Calculated properties

- AlGa₂PtLa [Imm2, orthorhombic]: rev-vdW-DF2 DOS near EF (about ±0.2 eV) 0.465 states/eV per atom
- triclinic WCuO₄, Ca incorporated on the W sublattice (Ca_W), sublattice concentration 1/4: PBEsol+DMFT (remark: not the ground state) largest lasting magnetic moment of any d shell in the paramagnetic regime 0.736 μB, largest unscreened (instantaneous) d-shell local moment 0.942 μB
- Co₃Ta₂Si [P6₃/mmc, hexagonal], (101̄0) slab, t_film = 8.3 Å: r2SCAN+rVV10 work function 4.63 eV
- Sn₃Ni₃CaBa₂Ge₆ [Fmm2, orthorhombic]: SevenNet-l3i5 (machine-learned potential) isotropic aggregate VS 1.720 km/s, Debye temperature derived from elastic moduli 205.9 K
- L12 Co₃Ta: HISS DOS near EF (about ±0.4 eV) 0.364 states/eV per atom
- Zr2Rh25 [Immm], close pair: TM (remark: doubtful: it includes the strain energy of another functional's geometry) pair interaction energy E_int (negative values indicate attraction) 0.395 eV
- barytocalcite CaBaC₂O₆, (010) slab, t_film = 5.2 Å: BEEF-vdW computed direct band gap 3.550 eV
- RuCo4Ni [Amm2], (110) surface, 4.3 Å film: DFT-PBEsol total magnetic moment per atom 1.31 μ_B/atom
- Bi [P63/mmc]: SG4 computed energy of the lowest unoccupied state relative to the highest occupied state 0.000 eV
- AlGa₃Co₄ [P4/mmm, tetragonal], (110) slab, t_film = 6.0 Å: DFT-r2SCAN specific surface energy 1.89 J/m²
- AgCoMo₆ [Pm3̄, cubic], In incorporated on the Ag sublattice (In_Ag), sublattice concentration 1/4: DFT-PBEsol unit cell dimension a 4.922 Å, average distance from the impurity site to the 12 nearest atoms 2.790 Å, change in cell volume per atom 0.574 %
- VInO₄-V, Fe incorporated on the In sublattice (Fe_In), sublattice concentration 1/4: RS-DDH computed largest gap near EF 3.177 eV, computed energy of the lowest unoccupied state relative to the highest occupied state 3.177 eV, total spin magnetic moment of the cell 5 μB, largest on-site spin moment 4.038 μB
- AlTa₄Ge [I422, tetragonal], (100) slab, t_film = 12.5 Å: r2SCAN+D3(BJ) computed band gap 0.00 eV
- CuFe₄Hf₅ [P4/mmm, tetragonal], (101) slab, t_film = 9.1 Å: DFT-r2SCAN specific surface energy 2.84 J/m²
- Al₂IrSc, slab model of the (001) surface, ≈14-Å-thick layer, indices in the ordered crystal's lattice basis: HLE17 work function 4.71 eV
- CdZn3Te4 [R3m], neutral Cd-on-Te antisite (site 4 of 4), 32-atom cell, from the pure elements: DFT-PBEsol defect formation energy 2.96 eV
- AlNiCoRu, slab model of the (100) surface, about 7 Å thick, with iridium in place of the outermost aluminum: DFT-PBEsol average nearest-neighbor distance 2.480 Å, thickness between the outermost atoms 5.389 Å, nearest-neighbour distance from a substitution site to the rest of the slab 2.471 Å
- Sn₃NiPd₂Sc₃ [P6̄2m, hexagonal], neutral native Sc interstitial (Scᵢ), vs. pure elements, 27 atoms/cell: vdW-DF-C09 (remark: doubtful: it includes the strain energy of another functional's geometry) defect formation energy 2.78 eV
- SnGeZrF₈ [Cm, monoclinic]: rev-vdW-DF2 reciprocal of the direction-averaged inverse hole effective mass 1.383 m_e, enthalpy of mixing ΔH_mix from the C2/m end members Ge₂ZrF₈ and Sn₂ZrF₈ -3.030 meV atom⁻¹
- CuNi₃Co₃ [P6₃/m, hexagonal]: DFT-HSE06 DOS near EF (about ±0.4 eV) 0.351 states/eV per atom, spin polarisation in the vicinity of the Fermi level -41.76 %, largest on-site spin moment 2.186 μB
- NiAs-type MgTe [P63/mmc], Ti substituting for Mg, 1 in 36: ωB97X total spin magnetic moment of the cell 2 μB, largest on-site spin moment 1.595 μB
- TiNi2Cu [P4/mmm], Pt substituting for Ni, 25% Pt: r2SCAN+SOC DOS near EF (about ±0.4 eV) 0.447 states/eV per atom
- ZnBe₂Se₃ [Cc, monoclinic], Sb incorporated on the Se sublattice (Sb_Se) (site 1 of 3), sublattice concentration 1/18: PET-OMat-S (machine-learned potential) substitutional energy 2.77 eV
- Bi₂FeZr₆ [P31m, trigonal], neutral antisite Zr on the Bi sublattice (Zr_Bi), 27-atom supercell: DFT-r2SCAN mean radial displacement of the defect's first coordination shell (positive outward) 0.017 Å, largest host-atom relaxation distance 0.165 Å